At the r²SCAN level, the (101) surface of Ta4NiP (P4/mcc) (3.8 Å film) shows a surface energy γ of 2.48 J/m^2.

At the PET-OMat-S (machine-learned potential) level, the (110) surface of La2RuPd (Fm-3m) (5.0 Å film) shows a surface energy γ of 0.56 J/m^2.

According to HSE, a (100) slab of orthorhombic ordered AlP$_{0.4}$Sb$_{0.6}$ (Imm2, #44) (slab thickness = 6.2 Å) has a surface energy γ of 0.73 J/m^2.

According to MACE-MPA-0 (machine-learned potential), a (110) slab of monoclinic ZrAg$_{5}$ (C2/m, #12) (slab thickness = 11.0 Å) has a surface energy γ of 1.07 J/m^2.

At the HSE level, a (100) slab of tetragonal Au$_{4}$InSnSb$_{2}$ (I4/mmm, #139) (slab thickness = 8.5 Å) (remark: doubtful: it includes the strain energy of another functional's geometry) shows a surface energy γ of 0.32 J/m^2.

According to GGA-PBEsol, a (100) slab of tetragonal ScRu$_{2}$Ga$_{2}$ (P4/mbm, #127) (slab thickness = 3.5 Å) has a surface energy γ of 1.92 J/m^2.

At the GGA-PBEsol level, a (001) slab of monoclinic Ni$_{2}$Al$_{5}$ (C2/c, #15) (slab thickness = 16.5 Å) shows a surface energy γ of 1.81 J/m^2.

According to GGA-PBEsol, the (010) surface of Pt3In2Sb (Cmcm) (10.6 Å film) has a surface energy γ of 1.01 J/m^2.

At the r2SCAN+D3(BJ)-ATM level, the (010) surface of AgZnInSe3 (Cm) (4.1 Å film) (remark: doubtful: it includes the strain energy of another functional's geometry) shows a surface energy γ of 0.39 J/m^2.

According to GGA-PBEsol, a (010) slab of monoclinic PbCd$_{2}$Se$_{3}$ (C2/c, #15) (slab thickness = 12.3 Å) has a surface energy γ of 0.34 J/m^2.

According to HSE, a (001) slab of orthorhombic TiV$_{3}$ (Cmcm, #63) (slab thickness = 10.5 Å) (remark: doubtful: it includes the strain energy of another functional's geometry) has a surface energy γ of 2.30 J/m^2.

At the GGA-PBEsol level, a (10-10) slab of hexagonal ZrPo (P6$_{3}$/mmc, #194) (slab thickness = 16.3 Å) shows a surface energy γ of 0.80 J/m^2.